Simulation summary

dinickel silicide [Pnma, #62], Fe solute, rich limits set by the pure elements or spontaneous vacancies, ignoring other compounds
functional: RPBE on r2SCAN geometries
remark: not checked against measurements
equilibrium activation energy for diffusion by the interstitial mechanism, relative to its most stable site (Ni-rich limit): 3.77 eV
equilibrium activation energy for diffusion by the interstitial mechanism, relative to its most stable site (Si-rich limit): 4.11 eV

HCl-modified AlN(0001) (4.0 HCl adsorbed per nm², top Al initially 75% OH-capped and 25% H$_2$O-capped), 1.00 nm² cell
functional: r2SCAN+rVV10
remark: a rebuilt layer, which a real surface needn't reach; the polar slab has an unscreened field; the starting surface has a lower form
mean Bader charge on the unmodified surface, lifted Al bonded to 1 added Cl: 2.52 e
average Bader charge after modification on lifted surface Al bonded to 1 added Cl: 2.56 e

wurtzite GaN [P63mc], P on N's site next to interstitial F, net spin 1 μB at charge +2 and 0 μB at charge +1, in a metastable form at charge +1
functional: DD-r2SCAN
remark: it has rearranged away from the named sites; one charge is never the lowest (negative U); such values missed their lab check
free-to-bound emission linewidth at 0 K (electron capture in charge state +2): 0.34 eV
luminescence band width at 0 K for capture of a hole by the defect with charge +1: 0.41 eV

copper dialuminide [I4/mcm, #140], Bi substitutional on Al
functional: PBEsol on r2SCAN geometries
remark: not checked against measurements
solution energy of Bi relative to bulk Bi and bulk Al: 1.30 eV

diffusion of the pair of substitutional As and a vacancy on Si sites along the coincidence interface of tetragonal WSi2(110) with Ti-terminated TiN(111), matched at 4:9 surface cells, rotated by 0.2°, TiN strained by 1.2% and 0.4%
functional: RPBE
remark: the same calculation in r2SCAN missed its lab check; an idealized interface
segregation energy referenced to the identical defect in bulk WSi$_2$ (negative values favor segregation): -0.89 eV

α-cristobalite SiO2(101) with 4.9 single silanols per nm², etch step (*NH)Si(CH3)3 + H2O(g) → *NH2 + Si(CH3)3(OH)(g) (H2O breaking the last Si-N back bond), 1.63 nm² cell
functional: HSE06-D3(BJ)//r2SCAN+rVV10
lowest unoccupied energy level of the slab relative to vacuum after the reaction step and removal of any gaseous product: -1.21 eV

amorphous InZnO_x (In/Zn = 1/2), hydroxyl's O at interstitial H (charge +1)
functional: LAK with a full core hole on r2SCAN geometries
remark: such values missed their lab check; a learned potential made the glass; some sites aren't minima in HSE06; some sites include a lasting rearrangement of the glass
site-averaged oxygen K-edge X-ray absorption centroid shift (9 sites bonded to 1 indium and 2 zinc atoms, each referenced to the same atom without the defect): 0.97 eV
O K-edge XANES centre-of-gravity shift relative to the defect-free host at the same atom, averaged over the 6 sites coordinated by 3 Zn: 1.13 eV

vapor-phase conversion of AlHCl$_2$ and SiH$_4$ into AlH$_2$Cl and SiH$_3$Cl by exchange of ligands
functional: transition-state theory with Eckart tunneling on ωB97M-V//ωB97X-D3(BJ)
remark: not checked against measurements
log10 per-collision reaction probability (HPL, 100 °C): -15.0
log10 per-collision reaction probability (HPL, 200 °C): -12.6
log10 per-collision reaction probability (HPL, 300 °C): -11.1
log10 per-collision reaction probability (HPL, 400 °C): -10.0

h-boron nitride, pair made of an O substitutional on N and interstitial H, at the measured lattice, charge +1, spin 1/2, about Cs symmetry, nucleus: B with 3 N at 1.44 to 1.46 Å, 2.35 Å from the atom with the most spin, mean of 2 alike
functional: r2SCAN on HSE06 geometries
nuclear quadrupole coupling constant of ¹¹B: 3.74 MHz
Voronoi atomic spin population ρ: 0.004 electrons

β-Si$_3$N$_4$(0001) slab whose surface carries 6.0 F atoms and 6.0 NH species per nm², ligand transfer F* + AlCl(CH3)2 → Cl* + AlF(CH3)2, which hands Cl to a top Si atom (originally bonded to 3 N and 1 F), 1.50 nm² cell
functional: ωB97M-V//r2SCAN+rVV10
remark: not checked against measurements
adsorption energy E$_{ads}$ prior to reaction, with negative values for exothermic adsorption: -0.92 eV
ΔE (separated reactants → separated products): 0.39 eV

HfSSe over ZrS$_2$ (S, Hf and Se planes from the bottom up) at the AbC AcB/AbC BaC midpoint stacking, sites lettered from the bottom, anions in capitals, strained to a common lattice
functional: HSE06-D3(BJ) on r2SCAN+rVV10 geometries
remark: not checked against measurements; sensitive to the layer spacing, which this method didn't relax
ΔE vs. AbC AcB stacking: 19.72 meV per unit cell

HfSiO$_4$/Si(001), Hf atom (bonded to 5 O at 1.93 to 2.77 Å and 1 Si at 2.79 Å; 1.6 Å from the defect's centre; 1.7 Å into the amorphous HfSiO4 from the interface) at an O vacancy (charge 0; 0.4 Å into the amorphous HfSiO4 from the interface) in a stack
functional: r2SCAN ΔSCF on HSE06 geometries
remark: atoms' shifts narrowly missed their lab check; one small model of the interface; the frozen core made Hf's shifts 21% too large in test molecules
core-level shift (CLS) of Hf 4f from its mean binding energy inside the pristine (defect-free) amorphous HfSiO$_4$: -0.82 eV

restructured a-Al$_2$O$_3$ with OH groups after adsorption of 3.6 HF molecules per nm², removal of one surface atom as AlF3(g), 1.11 nm² cell
functional: r2SCAN+rVV10
remark: not checked against measurements; a rebuilt layer, which a real surface needn't reach; an upper bound; one patch of a glass that a learned potential made
ΔE$_{rem}$ (minimum over sites found, any ligands supplied by the surface): 4.53 eV

unpassivated NiO(100) surface, etch step COF2(g) → COF (on 1 Ni and 1 O) + F (on 2 Ni), with the surface's Ni-O parted (COF2 breaking its C-F bond), 1.38 nm² cell
functional: r2SCAN+rVV10
remark: no Hubbard U; the adsorbed state is a chemically bound adduct; the path starts from an adduct
ΔZPE of adsorption before reaction: 0.03 eV

clean (11-20) surface of the 4H polytype of SiC, C atom (in CH3O; bonded to 3 H and O) of reacted MeOH (split into CH3O (on Si) and H (on C)), coverage 0.93 per nm²
functional: PBEsol ΔSCF on r2SCAN+rVV10 geometries
remark: not checked against measurements; other products may be lower
C 1s binding energy shift relative to C bonded to 3 H and O in gas-phase methanol: -1.45 eV

amorphous Ga-Zn oxide (Ga:Zn = 1:1), random atom, defect-free
functional: LAK ΔSCF on r2SCAN geometries
remark: not checked against measurements; a learned potential made the glass
Ga 2p BE shift vs. the defect-free film's Ga mean (average of 16 sites): -0.02 eV
minimum ΔE$_B$(Ga 2p) over 16 sites, referenced to the mean for Ga in the defect-free film: -0.40 eV
maximum ΔE$_B$(Ga 2p) over 16 sites, referenced to the mean for Ga in the defect-free film: 0.39 eV
1-standard-deviation spread of the Ga 2p XPS chemical shift over 16 sites: 0.22 eV
mean Ga 2p core-level binding-energy shift over the 13 sites bonded to 4 O (relative to the Ga mean in the defect-free film): 0.00 eV
mean Ga 2p core-level binding-energy shift over the 3 sites bonded to 5 O (relative to the Ga mean in the defect-free film): -0.12 eV